Simulation summary

r2SCAN+rVV10 run on clean InP(110) surface, etch step (*P)2(*PF)InF → the surface without it + InF(g) (InF leaving; once the site has reacted with 1 F2), 1.47 nm² cell (remark: the saddle covers only part of the step) finished: In–P separation at the saddle point (shortest of 3 bonds broken in the reaction) = 2.65 angstrom, In–P separation at the saddle point (longest of 3 bonds broken in the reaction) = 3.07 angstrom, lower bound on the magnitude of the transition-state imaginary frequency = 67 cm^-1
DFT-r2SCAN run on 2H-AlN, nearest-neighbor Si_Al–V_Al pair, charge 0, C1 symmetry, local vibrational mode: the only one, mainly a stretch of N-Si finished: fraction of the mode's kinetic energy on one N atom 1.69 Å from the defect Si atom = 0.69, proportion of the vibrational mode's kinetic energy localised on the silicon of the defect = 0.22, angle of the mode eigenvector to the crystallographic c axis at the defect's silicon atom = 69 deg
DD-PBE0 on HSE06 geometries run on corundum (Al2O3), nearest-neighbor Ca_Al–F_O pair, charge +1, spin 1/2, about C1 symmetry, nucleus: Ca with 5 O at 2.07 to 2.30 Å and 1 F at 2.10 Å, part of the defect, 4.06 Å from the atom with the most spin finished: net spin within the atom's Voronoi cell = 0.013 electrons
HSE06 on r2SCAN geometries run on amorphous In-Ga-Zn-O (In:Ga:Zn = 3:1:1), In atom (bonded to 5 O and 1 H; to 6 O without the defect; 1.85 Å from the defect) at an O vacancy with one H 4.0 Å away (charge -1; as H on metal; the missing O was bonded to 2 In and 2 Zn; the metals nearest to the vacant site are Ga at 1.6 Å, In at 1.6 Å, Zn at 2.1 Å, Ga at 3.2 Å and Zn at 3.4 Å) (remark: such values missed their lab check, which had only other elements; a learned potential made the glass; it may ionize in a larger cell; metals trap two of the electrons, and in HSE06 such forms are almost never as stable as charge +1) finished: quadrupole coupling constant C_Q of ¹¹⁵In = -142 MHz
DFT-r2SCAN run on underdense amorphous InGaZnO4 of density 5.24 g/cm³, O atom (bonded to 1 In, 1 Ga and 1 Zn; 3.37 Å from the defect) at interstitial H (charge -1; as a hydroxyl; nearest metals Zn at 2.5 Å, Zn at 2.6 Å, In at 2.8 Å, Ga at 2.9 Å and Zn at 3.1 Å) (remark: such values missed their lab check; a learned potential made the glass; the structure isn't a minimum in HSE06; metals trap two of the electrons, and in HSE06 such forms are almost never as stable as charge +1) finished: ¹⁷O quadrupolar coupling constant C_Q = -5.29 MHz, EFG asymmetry parameter η = 0.65
DFT-HSE06 run on alpha-quartz SiO2 (#154), nearest-neighbor B_Si–Li_i pair, charge +1, spin 1/2, about C1 symmetry, nucleus: O with 1 Si at 1.67 Å and 1 Li at 1.90 Å, with the most spin finished: net p-electron spin within the atom's projector augmented-wave sphere = 0.701 electrons
PBEsol ΔSCF on r2SCAN+rVV10 geometries run on Si(100)-(2×1) slab with one OH at the same end of every dimer in a row and one H at the opposite end, C atom (in a molecule with no bond to the surface; bonded to H and 2 C; one of 5 alike) of intact adsorbed benzaldehyde, coverage 0.85 per nm² (remark: not checked against measurements; the surface is metastable, as it has a lower form; at best metastable, as a reacted form is lower; less sure, as electrons probably drifted into a level that the hole pulls down) finished: core-level C 1s binding-energy shift (relative to C bonded to H and 2 C in gaseous benzaldehyde, a mean over 5 such atoms) = -0.78 eV
DFT-PBEsol run on KNbO3 with the perovskite structure, (110) film at 0% biaxial strain, space group R3m (remark: not checked against measurements; one mode may be slightly unstable) finished: energy of the strained cell relative to the stress-free cell = -0.6 meV per formula unit, average in-plane stress σ_avg (> 0 for tension) = 0.1 GPa